[r²SCAN+U+rVV10] monoclinic In2W2O7 in P2_1/c: volume = 14.9 Å³ per atom
[r2SCAN] tetragonal HoBeSi in P4/nmm: volume = 16.8 Å³ per atom